Computed values

[r²SCAN] Se on the site of a dangling-bond As bonded to one As, one Ga and one In, near the Al₂O₃/As-terminated In₀.₅Ga₀.₅As(001) interface, top interface Al₂O₃/In₀.₅Ga₀.₅As(001) with As termination, no. 1, 0.9 Å on the In₀.₅Ga₀.₅As side (remark: one site in one model; one charge is only metastable; the same calculation in HSE06 missed its lab check): defect transition level (0/-1) above EV of In₀.₅Ga₀.₅As = 0.55 eV